Simulation summary

Formula & Symmetry & Functional & Shear modulus [GPa] & Modulus of elasticity [GPa] & Poisson ratio & Mass density [g/cm^3] & B [GPa] & Elastic anisotropy (universal index) & measured \\
\hline
Hf$_3$Rh$_4$Al$_8$ & Fm-3m, #225 & r²SCAN & 99.2 & 248 & 0.25 & 8.28 & 165 & 0.13 & - \\
La3CuSnSe7 & P63 & r2SCAN+rVV10 & 27.2 & 70.0 & 0.29 & 6.09 & 54.5 & 0.36 & density = 6.1208 g/cm³ (hexagonal, calculated from X-ray cell) \\